| Crystal | Symmetry | System | Theory | Result |
|---|---|---|---|---|
| PuSi2 | Cmmm, orthorhombic | - | PET-OMat-S (machine-learned potential) | ΘD (elastic) 307.5 K |
| SrPbBi4O8 | Cm, monoclinic | on the lattice of BaSrBi4O8 | r2SCAN | direction-averaged hole mass mh (harmonic mean) 3.059 m0 |
| SnSc4Te7 | P-3m1, trigonal | - | rev-vdW-DF2 | volume 30.1 Å3/atom |
| Li2PbF6 | R3, rhombohedral | - | PBEsol | lattice parameter a 5.310 Å; unit-cell parameter c 13.89 Å; crystal density 4.923 g/cm^3; ⟨dNN⟩ 2.027 Å |